First-principles data

crystal  symmetry  functional  result
Ba4LaO12Pt3  C2/m, #12  DFT (r2SCAN)  states at Fermi level with spin-orbit coupling 0.36 per eV per atom
Cl5CsPuRb2  Immm, #71  r2SCAN+U  quadrupole coupling size (Rb) 9.96 MHz; highest NQR line (Rb) 5.01 MHz
BaGa2La2Ni4  C2/m, #12  DFT (r2SCAN)  energy of formation -0.39 eV/atom
P3Rh6ScSi  P-6, #174  DFT (r2SCAN)  absorption of a small sphere in water (400 to 700 nm) 12 μm²/μm³; absorption of a small sphere in water (700 to 1350 nm) 4.6 μm²/μm³
Ir4Sc3Zr  R-3m, #166  DFT (r2SCAN)  sizes of spin moments (with spin-orbit coupling, Ir) 0.23 μB; net spin moment (with spin-orbit coupling) 0.70 μB per formula unit
AlAu4Mg3  P4/mmm, #123  DFT (r2SCAN)  permittivity at 633 nm (ε1) -32; permittivity at 633 nm (ε2) 21
AlCoFeTi  F-43m, #216  r2SCAN with spin–orbit coupling  valence split off energy 0.015 eV; valence spin splitting 0.00 meV; conduction spin splitting 0.00 meV
P3Pd7ScSr2  I-4m2, #119  DFT (r2SCAN)  interband ε2 (0.5 eV) 45; interband ε2 (0.75 eV) 48; interband ε2 (1 eV) 21; interband ε2 (1.25 eV) 23; interband ε2 (1.5 eV) 20; interband ε2 (2 eV) 17